## orthorhombic lead dioxide (space group Pnnm, No. 58), at 4.5 gigapascals
r²SCAN0 results
remark: doubtful
calculated direct gap Eg,dir: 1.553 eV

## tetragonal HgZnSe2 (space group P-4m2, No. 115), at 1.5 gigapascals
HSE06 results
calculated direct gap Eg,dir: 0.959 eV

## tetragonal YScIn2N4 (space group I-4m2, No. 119)
HSE06 results
calculated direct gap Eg,dir: 2.324 eV

## PbHgS2 (space group Pmc21), on the lattice of CdHgS2
GW (G0W0@PBEsol) results
calculated direct gap Eg,dir: 1.424 eV

## 3C-silicon carbide
rSCAN results
calculated direct gap Eg,dir: 5.083 eV
measured: smallest direct gap 6.0 eV (cubic, 300 K)

## monoclinic NaAuPbSe2 (space group P2/c, No. 13)
GGA-PBEsol results
calculated direct gap Eg,dir: 1.413 eV

## tetragonal KLiTe (space group P4/nmm, No. 129)
r²SCAN results
calculated direct gap Eg,dir: 3.120 eV

## tetragonal Na2InGaTe4 (space group I-4, No. 82), at 8 gigapascals
HSE06 results
calculated direct gap Eg,dir: 1.073 eV

## 3R-copper aluminum oxide, biaxially strained by +3% in the (10-10) plane
r²SCAN+rVV10 results
calculated direct gap Eg,dir: 2.771 eV

## Pb6S5Se (space group C2/m)
PBEsol0 results
calculated direct gap Eg,dir: 1.194 eV

## rhombohedral HfSnPtSe6 (space group R3, No. 146)
rVV10 results
calculated direct gap Eg,dir: 0.664 eV

## tetragonal YLuV2Se8 (space group I-4, No. 82), biaxially strained by -0.75% in the (001) plane
r²SCAN results
calculated direct gap Eg,dir: 0.294 eV

## CdZn2SSe2 (space group Cm), +3% uniaxial strain along [100]
DD-r²SCANH results
calculated direct gap Eg,dir: 2.395 eV

## spinel CdRh2O4
HSE06 results
calculated direct gap Eg,dir: 2.763 eV

## trigonal Ce2N2Te (space group P-3m1, No. 164)
DD-RSH-CAM results
calculated direct gap Eg,dir: 1.236 eV

## AgCuAl2Se4 (space group I-42m)
mTASK results
calculated direct gap Eg,dir: 2.219 eV

## hexagonal SrIn2P2 (space group P63/mmc, No. 194)
SCAN+rVV10 results
calculated direct gap Eg,dir: 0.673 eV

## WZ gallium arsenide
PBE0-1/3 results
calculated direct gap Eg,dir: 2.538 eV
measured: GaAs (sphalerite, F-43m): band gap 1.42 eV (298 K)

## Cu2InScO4 (space group C2/m)
mBJ results
calculated direct gap Eg,dir: 1.572 eV

## monoclinic Mg4SSeTe2 (space group Cm, No. 8)
HSEsol results
calculated direct gap Eg,dir: 2.406 eV
modulus of rigidity (Hill average): 15.30 GPa
aggregate Young's modulus Y (VRH): 41.22 GPa
Poisson's ratio νH in the Hill approximation: 0.347
aggregate compressional wave velocity VP: 4.381 km/s
transverse acoustic velocity vT in polycrystalline form: 2.120 km/s

## trigonal Mg2Zn2SSe3 (space group P3m1, No. 156), +2% uniaxial strain parallel to [11-20]
B1WC results
calculated direct gap Eg,dir: 2.493 eV

## rhombohedral RbIrSe2 (space group R-3m, No. 166), in the unit cell of KIrSe2
HSE06 results
calculated direct gap Eg,dir: 2.164 eV

## trigonal ScCu3Ga2O6 (space group P-3m1, No. 164), in the unit cell of ScCu3In2O6
GW (G0W0@PBEsol) results
calculated direct gap Eg,dir: 1.951 eV

## rhombohedral phosphorus trioxide (space group R3m, No. 160)
r²SCAN+D3(BJ) results
calculated direct gap Eg,dir: 4.589 eV

## rhombohedral Ba3Ta2O8 (space group R-3m, No. 166)
HSE06 results
calculated direct gap Eg,dir: 6.138 eV

## monoclinic LuSeO3F (space group P21/m, No. 11)
r²SCAN+rVV10 results
calculated direct gap Eg,dir: 4.306 eV

## monoclinic Lu4S4TeSe (space group C2/m, No. 12)
HISS+SOC results
calculated direct gap Eg,dir: 3.168 eV

## monoclinic NaCdI3 (space group C2/m, No. 12)
N12-SX results
calculated direct gap Eg,dir: 2.986 eV

## BeCdSSe (space group R3m)
HSE06 results
calculated direct gap Eg,dir: 2.093 eV
mh* (harmonic average over directions): 0.411 mₑ

## rhombohedral Sc2PbTiO6 (space group R3, No. 146), +3.6% biaxial strain parallel to (0001), zero out-of-plane strain
DD-r²SCANH results
calculated direct gap Eg,dir: 4.397 eV

## rhombohedral Pb3SnSe3Te (space group R3m, No. 160), biaxially strained by -2% in the (0001) plane
HSE06 results
calculated direct gap Eg,dir: 0.661 eV

## trigonal Sr3STe2 (space group P-3m1, No. 164), in the unit cell of Ba3STe2
ωB97X results
calculated direct gap Eg,dir: 6.984 eV